First-principles data

With PBEsol, we obtain for PtAl2 (Fm-3m) (fluorite-type structure, in shear on (111) along [11-2], other stresses relaxed) (remark: past the first instability in r2SCAN) a Cauchy shear stress at 30.6% shear strain of 9.80 GPa and a Cauchy shear stress at 31.5% shear strain of -6.24 GPa. With r2SCAN, we obtain for cubic carborundum (F-43m, No. 216) (under (110)[1-10] shear, all other stress components relaxed) a Cauchy shear stress at 21% shear strain of 25.6 GPa, a Cauchy shear stress at 24.5% shear strain of 29.0 GPa, a Cauchy shear stress at 28% shear strain of 32.3 GPa, a Cauchy shear stress at 31.5% shear strain of 35.7 GPa, a Cauchy shear stress at 35% shear strain of 38.6 GPa and a Cauchy shear stress at 38.5% shear strain of 40.7 GPa. With RPBE, we obtain for tetragonal diplatinum silicide (I4/mmm, No. 139) (under (011)[11-1] shear, all other stress components relaxed) a Cauchy shear stress at 1.4% shear strain of 0.85 GPa, a Cauchy shear stress at 2.4% shear strain of 1.53 GPa, a Cauchy shear stress at 3% shear strain of 1.88 GPa, a Cauchy shear stress at 3.5% shear strain of 2.23 GPa, a Cauchy shear stress at 4.4% shear strain of 2.76 GPa and a Cauchy shear stress at 5.2% shear strain of 3.08 GPa. With PBEsol, we obtain for orthorhombic disilicon dinitride oxide (Cmc2₁, No. 36) (sinoite structure (c < b < a), shear system (001)[010], all other stresses zero) a Cauchy shear stress at 1.4% shear strain of 1.85 GPa, a Cauchy shear stress at 3.5% shear strain of 4.59 GPa, a Cauchy shear stress at 7% shear strain of 8.98 GPa, a Cauchy shear stress at 10.5% shear strain of 13.0 GPa, a Cauchy shear stress at 14% shear strain of 16.6 GPa and a Cauchy shear stress at 17.5% shear strain of 19.4 GPa. With RPBE, we obtain for ZnO (P63mc) (wurtzite structure, under a constant hydrostatic pressure of 4 GPa, in shear on (0001) along [1-100], other stresses relaxed, stress and strain counted from the hydrostatic state) a Cauchy shear stress at 21% shear strain of 6.17 GPa, a Cauchy shear stress at 24.5% shear strain of 6.78 GPa, a Cauchy shear stress at 28% shear strain of 7.23 GPa, a Cauchy shear stress at 31.5% shear strain of 7.50 GPa, a Cauchy shear stress at 33.4% shear strain of 7.54 GPa and a Cauchy shear stress at 35% shear strain of 7.52 GPa. Calculations on Ti2AlC (P63/mmc) (MAX-phase structure, in shear on (0001) along [1-100], other stresses relaxed) with PBEsol yield a Cauchy shear stress at 12.2% shear strain of 9.14 GPa and a Cauchy shear stress at 14% shear strain of 6.94 GPa. Calculations on tetragonal ruthenia (P4₂/mnm, No. 136) (rutile-type, (001)[010] shear, all other stress components relaxed) with RPBE yield a Cauchy shear stress at 21% shear strain of 22.2 GPa, a Cauchy shear stress at 24.5% shear strain of 25.3 GPa, a Cauchy shear stress at 28% shear strain of 28.3 GPa, a Cauchy shear stress at 31.5% shear strain of 30.9 GPa, a Cauchy shear stress at 35% shear strain of 32.5 GPa and a Cauchy shear stress at 36% shear strain of 32.6 GPa. With PBEsol, we obtain for tetragonal elemental tin (I4₁/amd, No. 141) (white-tin-type structure, (010)[100] shear, other stresses relaxed) (remark: the structure may change to another form before the highest stress) a Cauchy shear stress at 15.8% shear strain of 1.97 GPa and a Cauchy shear stress at 17.5% shear strain of 1.86 GPa. Calculations on cubic zirconium(IV) carbide (Fm-3m, No. 225) (under (001)[110] shear, all other stress components relaxed) with RPBE yield a Cauchy shear stress at 1.4% shear strain of 2.08 GPa, a Cauchy shear stress at 3.5% shear strain of 5.21 GPa, a Cauchy shear stress at 7% shear strain of 10.3 GPa, a Cauchy shear stress at 10.5% shear strain of 15.0 GPa, a Cauchy shear stress at 14% shear strain of 19.2 GPa and a Cauchy shear stress at 17.5% shear strain of 22.6 GPa. Calculations on an ordered alloy with N on 1 of 8 P sites in InP (F-43m) (neutral In8P7N cell of symmetry F-43m, in shear on (111) along [11-2], other stresses relaxed) with RPBE yield a Cauchy shear stress at 21% shear strain of 3.41 GPa, a Cauchy shear stress at 24.5% shear strain of 3.68 GPa, a Cauchy shear stress at 28% shear strain of 3.89 GPa, a Cauchy shear stress at 31.5% shear strain of 4.03 GPa and a Cauchy shear stress at 35% shear strain of 3.91 GPa. Calculations on hexagonal molybdenum monophosphide (P-6m2, No. 187) (WC-type, (0001)[2-1-10] shear, other stress components relaxed) with PBEsol (remark: past the first instability in r2SCAN) yield a Cauchy shear stress at 24.5% shear strain of 28.8 GPa, a Cauchy shear stress at 28% shear strain of 29.1 GPa and a Cauchy shear stress at 31.5% shear strain of 28.2 GPa. Calculations on cubic elemental ruthenium (Fm-3m, No. 225) (under (001)[100] shear, all other stress components relaxed) with RPBE (remark: past the first instability in r2SCAN) yield a Cauchy shear stress at 24.5% shear strain of 31.5 GPa. With RPBE, we obtain for hexagonal moly disilicide (P6₂22, No. 180) (C40 structure, (0001)[-12-10] shear, all other stress components relaxed) (remark: treated as a metal, though r2SCAN gives it a small gap) a Cauchy shear stress at 1.4% shear strain of 1.94 GPa, a Cauchy shear stress at 3.5% shear strain of 4.84 GPa, a Cauchy shear stress at 7% shear strain of 9.58 GPa, a Cauchy shear stress at 10.5% shear strain of 14.1 GPa, a Cauchy shear stress at 14% shear strain of 18.1 GPa and a Cauchy shear stress at 17.5% shear strain of 21.5 GPa. With r2SCAN, we obtain for ordered N-for-Si substitution (1 per 16 Si sites) in elemental silicon (Fd-3m, No. 227) (neutral Si₁₅N supercell, space group R3m, (111)[11-2] shear, all other stress components relaxed) (remark: the structure may change to another form before the highest stress; the cell distorts with no load, and only one orientation of that was followed) a Cauchy shear stress at 37.6% shear strain of 5.70 GPa. Calculations on hexagonal titanium disilicide (P6₂22, No. 180) (C40 structure, (11-21)[-12-1-3] shear, all other stress components relaxed) with r2SCAN yield a Cauchy shear stress at 1.4% shear strain of 1.72 GPa, a Cauchy shear stress at 3.5% shear strain of 4.26 GPa, a Cauchy shear stress at 7% shear strain of 8.17 GPa, a Cauchy shear stress at 10.5% shear strain of 11.2 GPa, a Cauchy shear stress at 14% shear strain of 13.1 GPa and a Cauchy shear stress at 17.5% shear strain of 14.1 GPa. With PBEsol, we obtain for ordered Pb-for-Ge substitution (1 per 16 Ge sites) in germanium (Fd-3m, No. 227) (neutral Ge₁₅Pb supercell, space group F-43m, (111)[11-2] shear, all other stress components relaxed) a Cauchy shear stress at 1.4% shear strain of 0.45 GPa, a Cauchy shear stress at 3.5% shear strain of 1.11 GPa, a Cauchy shear stress at 7% shear strain of 2.11 GPa, a Cauchy shear stress at 10.5% shear strain of 2.87 GPa, a Cauchy shear stress at 14% shear strain of 3.42 GPa and a Cauchy shear stress at 17.5% shear strain of 3.73 GPa.